DFT results

Mn<sub>3</sub>CoB<sub>4</sub> (Pm) by PBEsol → mean spin polarization of the phonon-limited electrical conductivity -17 %, max. current spin polarization P<sub>max</sub> over all directions (e–ph scattering only) 44 %, magnitude of the average transport spin polarization (electron–phonon scattering only) 17 %, ρ<sub>el</sub>-ph (T = 300 K, lowest-resistivity direction) 52.75 μΩ-cm
Ni3Pd4 (C2/m) by PBEsol → mean spin polarization of the phonon-limited electrical conductivity 76 %, max. current spin polarization P<sub>max</sub> over all directions (e–ph scattering only) 78 %, magnitude of the average transport spin polarization (electron–phonon scattering only) 76 %, ρ<sub>el</sub>-ph (T = 300 K, lowest-resistivity direction) 2.99 μΩ-cm
MnPd7 (Fm-3m) by PBEsol → mean spin polarization of the phonon-limited electrical conductivity 44 %, max. current spin polarization P<sub>max</sub> over all directions (e–ph scattering only) 44 %, magnitude of the average transport spin polarization (electron–phonon scattering only) 44 %, ρ<sub>el</sub>-ph (T = 300 K, lowest-resistivity direction) 7.29 μΩ-cm
MnPd6Tl (I4mm) by PBEsol → mean spin polarization of the phonon-limited electrical conductivity 71 %, max. current spin polarization P<sub>max</sub> over all directions (e–ph scattering only) 74 %, magnitude of the average transport spin polarization (electron–phonon scattering only) 71 %, ρ<sub>el</sub>-ph (T = 300 K, lowest-resistivity direction) 15.85 μΩ-cm
Fe3Pd5 (Cmmm) by PBEsol → mean spin polarization of the phonon-limited electrical conductivity 93 %, max. current spin polarization P<sub>max</sub> over all directions (e–ph scattering only) 95 %, magnitude of the average transport spin polarization (electron–phonon scattering only) 93 %, ρ<sub>el</sub>-ph (T = 300 K, lowest-resistivity direction) 2.70 μΩ-cm
GdFeNi<sub>4</sub> (Pmma) by PBEsol → mean spin polarization of the phonon-limited electrical conductivity -75 %, max. current spin polarization P<sub>max</sub> over all directions (e–ph scattering only) 80 %, magnitude of the average transport spin polarization (electron–phonon scattering only) 75 %, ρ<sub>el</sub>-ph (T = 300 K, lowest-resistivity direction) 14.86 μΩ-cm
Ni<sub>7</sub>Be (Fm-3m) by PBEsol → mean spin polarization of the phonon-limited electrical conductivity 61 %, max. current spin polarization P<sub>max</sub> over all directions (e–ph scattering only) 61 %, magnitude of the average transport spin polarization (electron–phonon scattering only) 61 %, ρ<sub>el</sub>-ph (T = 300 K, lowest-resistivity direction) 3.33 μΩ-cm
L21 Co<sub>2</sub>MnSn by PBEsol → mean spin polarization of the phonon-limited electrical conductivity 75 %, max. current spin polarization P<sub>max</sub> over all directions (e–ph scattering only) 75 %, magnitude of the average transport spin polarization (electron–phonon scattering only) 75 %, ρ<sub>el</sub>-ph (T = 300 K, lowest-resistivity direction) 8.07 μΩ-cm
cubic BaFeO3 (Pm-3m) by PBEsol → mean spin polarization of the phonon-limited electrical conductivity 5 %, max. current spin polarization P<sub>max</sub> over all directions (e–ph scattering only) 5 %, magnitude of the average transport spin polarization (electron–phonon scattering only) 5 %, ρ<sub>el</sub>-ph (T = 300 K, lowest-resistivity direction) 84.36 μΩ-cm
MnCo<sub>2</sub> (P-3m1) by PBEsol → mean spin polarization of the phonon-limited electrical conductivity 23 %, max. current spin polarization P<sub>max</sub> over all directions (e–ph scattering only) 25 %, magnitude of the average transport spin polarization (electron–phonon scattering only) 23 %, ρ<sub>el</sub>-ph (T = 300 K, lowest-resistivity direction) 17.12 μΩ-cm
Ni<sub>5</sub>Ir (C2/m) by PBEsol → mean spin polarization of the phonon-limited electrical conductivity 52 %, max. current spin polarization P<sub>max</sub> over all directions (e–ph scattering only) 58 %, magnitude of the average transport spin polarization (electron–phonon scattering only) 52 %, ρ<sub>el</sub>-ph (T = 300 K, lowest-resistivity direction) 11.54 μΩ-cm
Mn<sub>2</sub>Co<sub>4</sub>GeSi (Amm2) by PBEsol → mean spin polarization of the phonon-limited electrical conductivity 100 %, max. current spin polarization P<sub>max</sub> over all directions (e–ph scattering only) 100 %, magnitude of the average transport spin polarization (electron–phonon scattering only) 100 %, ρ<sub>el</sub>-ph (T = 300 K, lowest-resistivity direction) 12.66 μΩ-cm
Fe<sub>5</sub>Co<sub>4</sub>Al (P4/mmm) by PBEsol → mean spin polarization of the phonon-limited electrical conductivity 77 %, max. current spin polarization P<sub>max</sub> over all directions (e–ph scattering only) 98 %, magnitude of the average transport spin polarization (electron–phonon scattering only) 77 %, ρ<sub>el</sub>-ph (T = 300 K, lowest-resistivity direction) 5.15 μΩ-cm
Co<sub>4</sub>Ni<sub>4</sub>Pd (I4/mmm) by PBEsol → mean spin polarization of the phonon-limited electrical conductivity 94 %, max. current spin polarization P<sub>max</sub> over all directions (e–ph scattering only) 95 %, magnitude of the average transport spin polarization (electron–phonon scattering only) 94 %, ρ<sub>el</sub>-ph (T = 300 K, lowest-resistivity direction) 2.29 μΩ-cm
FeCo<sub>4</sub>Al (C2/m) by PBEsol → mean spin polarization of the phonon-limited electrical conductivity 94 %, max. current spin polarization P<sub>max</sub> over all directions (e–ph scattering only) 97 %, magnitude of the average transport spin polarization (electron–phonon scattering only) 94 %, ρ<sub>el</sub>-ph (T = 300 K, lowest-resistivity direction) 6.56 μΩ-cm
Fe3Pd (Fm-3m) by PBEsol → mean spin polarization of the phonon-limited electrical conductivity 95 %, max. current spin polarization P<sub>max</sub> over all directions (e–ph scattering only) 95 %, magnitude of the average transport spin polarization (electron–phonon scattering only) 95 %, ρ<sub>el</sub>-ph (T = 300 K, lowest-resistivity direction) 4.18 μΩ-cm